Compound & Symmetry & Method & Result \\
\hline
MgTaCo$_{4}$ & F$\bar{4}$3m, cubic & DFT-r2SCAN & nearest neighbours (Co–Co) 2.37 Å; nearest neighbours (Mg–Co) 2.79 Å; nearest neighbours (Ta–Co) 2.79 Å \\
FePdBr5 & C2/c & r²SCAN+U+rVV10 & nearest neighbours (Fe–Br) 2.30 Å; nearest neighbours (Pd–Br) 2.44 Å \\
NaCu2CoF6 & P1 & r²SCAN+U & nearest neighbours (Cu–F) 1.95 Å; nearest neighbours (Co–F) 2.01 Å; nearest neighbours (Na–F) 2.20 Å \\
TaNiRuCu & Pmmm, orthorhombic & DFT-r2SCAN & nearest neighbours (Ni–Cu) 2.58 Å; nearest neighbours (Ta–Ru) 2.58 Å \\
Ta$_{2}$VRh & P4/mmm, tetragonal & DFT-r2SCAN & nearest neighbours (Ta–V) 2.70 Å; nearest neighbours (Ta–Rh) 2.76 Å \\
Li3ZrCl7 & Cm & r²SCAN+rVV10 & nearest neighbours (Li–Cl) 2.25 Å; nearest neighbours (Zr–Cl) 2.42 Å \\
CsPtUO$_{6}$ & Imma, orthorhombic & DFT-r2SCAN & nearest neighbours (Pt–O) 1.93 Å; nearest neighbours (U–O) 2.04 Å; nearest neighbours (Cs–O) 3.25 Å \\
CdSiTeO6 & P-31c & DFT-r2SCAN & nearest neighbours (Si–O) 1.80 Å; nearest neighbours (Te–O) 1.92 Å; nearest neighbours (Cd–O) 2.32 Å \\